At the r2SCAN meta-GGA level, Ba3LaO4 (I4/mmm) shows a second-order elastic constant C$_{11}$ of 149 GPa, a second-order elastic constant C$_{12}$ of 56.4 GPa, a second-order elastic constant C$_{13}$ of 55.3 GPa, a second-order elastic constant C$_{33}$ of 143 GPa, a second-order elastic constant C$_{44}$ of 38.1 GPa and a second-order elastic constant C$_{66}$ of 36.3 GPa.
At the r2SCAN meta-GGA level, Ag$_{3}$LaP$_{2}$S$_{8}$ (C2/c) shows an effective mass of electrons of 1.20 m_0.
According to r2SCAN meta-GGA, Ce3Si2S8I (C2/c) has a VB1–VB2 splitting in the spin channel of the VBM of 0.00 eV and a depth of the opposite-spin valence-band top below the VBM of 0.02 eV.
According to r2SCAN meta-GGA, GaHf (Cmcm) has an unscreened plasma frequency of 4.43 eV, an RMS Fermi velocity of 5.54 ×10⁵ m/s, an electrical resistivity times electron MFP of 14.1 ×10⁻¹⁶ Ω m², a minimum plasma energy ħω_p of 3.19 eV, a maximum Drude plasma frequency of 5.90 eV and a product of resistivity and electron mean free path along the most favourable axis of 7.61 ×10⁻¹⁶ Ω m².